First-principles data

crystal; space group; functional; volume per atom [A^3/atom]
Th4OsBi3; P2/c; r²SCAN+rVV10; 32.2
rhombohedral radium iridium oxide Ra3Ir2O9; R-3c; r2SCAN meta-GGA; 15.5
tetragonal Zr2SiSb3; P-4m2; r2SCAN meta-GGA; 22.2
monoclinic PtTeI2; P21/m; r²SCAN+rVV10; 30.5
cubic samarium stannate (Sm2Sn2O7); Fd-3m; r2SCAN meta-GGA; 13.2
tetragonal ZnBeGe2As4; I-4; r2SCAN meta-GGA; 21.2
tetragonal barium silver oxide BaAg2O2; I41/amd; HSEsol; 18.0
tetragonal barium gadolinium molybdenum nitride BaGdMo2N5; P4/mmm; r2SCAN meta-GGA; 13.4